Computed values

- orthorhombic PtSi (Pnma, No. 62), (010) surface plane, d_slab = 5.5 Å: AM05 (remark: doubtful: it includes the strain energy of another functional's geometry) E_surf 1.59 J m-2